Simulation summary

Task: estimate the ωB97X-D3(BJ) result for the saddle point for the gas-phase SiH(CH3)3 + N2H4 → SiH(CH3)2(NHNH2) + CH4 protonolysis reaction (reaction path with 2S+1 = 1).
Answer: imaginary frequency ν‡ (absolute value) 1187 cm⁻¹ and Σq_Hirshfeld (atoms of reactant 1) -0.20 e